Calculated properties

Crystal	Case	Functional	Remark	Result
a-Ru30Al45N25	rapidly cooled from the liquid state	PBEsol	its elements have begun to separate, so it may depend on the cell's size; not fully relaxed; a learned potential made the glass	density 5.85 g/cm³
polar orthorhombic (Pca21) HfO2 with Sr on 3.12% of the cation sites, compensating vacancies on 1.56% of the O sites and uncompensated vacancies on 1.56% of the O sites	stress-free, one quasi-random Hf31SrO62 cell, uniform polarization reversal with the polar and spacer layers swapping roles	r²SCAN	not checked against measurements; another path to the same state is lower	polarization reversal barrier 78.5 meV per formula unit